DFT results

## NiCoZr4As2 (Pm)
r2SCAN results
Co-site Vzz: -2.47 ×10²¹ V/m²
Co quadrupolar asymmetry parameter ηQ: 0.82
abs(CQ) for Co: 25.1 MHz
highest pure quadrupole resonance frequency of cobalt: 5.00 MHz
Ni-site Vzz: -2.66 ×10²¹ V/m²
Ni quadrupolar asymmetry parameter ηQ: 0.99

## Ge2IrTe2Se2 (C2/m)
r²SCAN+rVV10 results
Se-site Vzz: -21.3 ×10²¹ V/m²
Se quadrupolar asymmetry parameter ηQ: 0.52